Calculated properties

ordered LaZn2In0.75Ga0.25 in Fmm2
functional: SevenNet-0 (machine-learned potential)
volume: 22.1 Å³ per atom

Ga1 Nb1 O4(1 1 0) in I4_1md, slab thickness = 9.3 Å
functional: HSEsol
calculated smallest direct gap: 4.091 eV

Co1 Cr1 Ti2 in P4/mmm
functional: GGA-PBEsol
density of states within about 0.2 eV of the Fermi level: 0.912 states/eV per atom
mean Fermi velocity: 2.668 10⁵ m/s
shear modulus (Hill average): 72.97 GPa
Young's modulus (Hill average): 194.0 GPa
elastic constant C11: 286.4 GPa
elastic constant C12: 162.1 GPa

B1 In2 P3 in I-4m2
functional: GGA-PBEsol
lowest optical phonon at the zone centre (negative if imaginary): 52.46 cm⁻¹

Pt1 Ru2 Ti3(1 0 1) in P4/mmm, slab thickness = 5.9 Å
functional: HSE
work function: 3.64 eV

Ag1 Ga1 In1 La1(1 1 0) in F-43m, slab thickness = 12.6 Å
functional: GGA-PBEsol
surface energy: 0.82 J/m²

Co3 Ru3 W2 in P-6m2, neutral missing W atom (VW) (site 1 of 2), cell size N_atoms = 24
functional: HSE
density of states within about 0.4 eV of the Fermi level: 0.470 states/eV per atom
spin polarisation near the Fermi level: -6.25 %
net spin moment of the cell: 15.88 μB
largest spin moment on one atom: 2.111 μB

Al1 In2 N2 P1 in Pm, Si incorporated on the P sublattice (SiP) (next to 4 In), 1 out of 4
functional: GGA-PBEsol
density of states within about 0.4 eV of the Fermi level: 0.090 states/eV per atom

Cu1 O1 in P4_2/mmc, Sn incorporated on the Cu sublattice (SnCu), 1 out of 16
functional: r²SCAN
lattice constant a: 2.921 Å
lattice constant c: 5.184 Å
mean distance from the doped site to its 4 nearest neighbours: 2.075 Å
change in volume per atom: 3.029 %

ordered Cd0.875Zn0.125S0.25Se0.75 in Pm, Ga incorporated on the Cd sublattice (GaCd) (site 4 of 7), 1 out of 14
functional: r²SCAN
lattice constant a: 7.390 Å
lattice constant b: 4.236 Å
lattice constant c: 14.04 Å
mean distance from the doped site to its 4 nearest neighbours: 2.551 Å
change in volume per atom: -0.255 %

As1 Au1 Sr1 in P-6m2, neutral Au antisite on the As site (AuAs), cell size N_atoms = 24
functional: GGA-PBEsol
density of states within about 0.4 eV of the Fermi level: 0.293 states/eV per atom

D022 TiAl3, Ag incorporated on the Ti sublattice (AgTi), 1 out of 16
functional: optB88-vdW
density of states within about 0.4 eV of the Fermi level: 0.449 states/eV per atom

SiN2 in Pa-3, B substituting for N, 1 in 16
functional: GW (G0W0@HSE06)
calculated widest gap near the Fermi level: 3.238 eV
calculated gap between filled and empty levels: 1.476 eV

TaSe2 in P-6m2, S substituting for Se (site 1 of 4), 1 in 24
functional: rVV10
substitution energy: -0.62 eV

Fe1 Ni2 Pd3 in P2/m
functional: GGA-PBEsol
remark: doubtful: it relaxed to a cell whose proportions differ from the given one's by over 8%
magnetic moment: 0.91 μB per atom

Ti3 W5 in C2/m, neutral W antisite on the Ti site (WTi) (next to 8 Ti and 6 W), cell size N_atoms = 24
functional: r²SCAN+SOC
density of states within about 0.4 eV of the Fermi level: 0.876 states/eV per atom

TiCu4ZnAl2 in P4/mmm, neutral Al vacancy (next to 8 Cu and 4 Ti), 32-atom cell, from the pure elements
functional: GGA-PBEsol
formation energy: 2.83 eV

ordered ScGa2.5Al0.5 in Pbam, neutral Ga antisite on the Al site (GaAl), vs. pure elements, 32 atoms/cell
functional: PET-MAD-S 1.6 (machine-learned potential)
formation energy: -0.03 eV

Ge7 S3 Se1 Te3 in P1, Sn incorporated on the Ge sublattice (SnGe) (site 3 of 7), 1 out of 14
functional: HSE
remark: doubtful: it includes the strain energy of another functional's geometry
substitution energy: -0.21 eV

C2 N2 Nb1 Ti3 in R3m, S incorporated on the C sublattice (SC) (next to 6 Ti), 1 out of 8
functional: r²SCAN
density of states within about 0.4 eV of the Fermi level: 0.356 states/eV per atom

Ga1 Ti3, film with its surfaces parallel to the (111) planes, t ≈ 9 Å, outermost Ga atoms replaced with Al
functional: WC
calculated band gap: 0.00 eV

Te3 Y2(0 0 1) in Fddd, slab thickness = 6.4 Å
functional: HSE
electron affinity: 3.37 eV

β1-Cu3Al in Fm-3m
functional: r²SCAN+D3(BJ)-ATM
density of states within about 0.4 eV of the Fermi level: 0.262 states/eV per atom

As1 Hg1 P1 in R3m
functional: optB88-vdW
calculated band gap: 0.00 eV